{"formula": "TiTa2NbC2", "sg": "Pm", "xc": "DFT-PBEsol", "D(E) averaged from about 0.2 eV below to about 0.2 eV above E_F [states/eV per atom]": 0.641, "free-carrier plasma energy averaged over all directions [eV]": 3.567, "bulk resistivity × MFP, directional mean [10⁻¹⁶ Ω m²]": 12.81}